DFT results

Task: estimate the self-consistent phonons (a learned potential corrected by r2SCAN+rVV10, on DFT's structure as the potential relaxed it when warm) result for AgZnInTe3 [I-42d] (temperature: 300).
Answer: lowest static phonon frequency in the supercell at room temperature (SCPH, r2SCAN-corrected potential) 16 cm-1, lowest static phonon frequency among unit-cell-doubling modes at room temperature from SCPH using an r²SCAN-corrected interatomic potential 16 cm-1, static frequency of the lowest-lying zone-centre optic mode at room temperature by SCPH with an interatomic potential corrected to the r2SCAN level 23 cm-1, static frequency of the lowest zone-center optical phonon, if polar, at room temperature (SCPH, r2SCAN-corrected potential) 23 cm-1, degree of anharmonicity at room temperature (SCPH, machine-learned potential corrected to r2SCAN+rVV10) 0.279 and volume at room temperature from SCPH with an r2SCAN-corrected machine-learned potential 31.79 Å³ per atom